Compound, Space group, Method, Electronic permittivity, Ionic permittivity, Refractive index, Birefringence, Reflectance below the gap, Electronic polarisability [Å³ per formula unit]
Fe2(SeO3)3, P63/m, r2SCAN+U and HSE06, 3.72, 6.04, 1.93, 0.118, 0.100, 22.8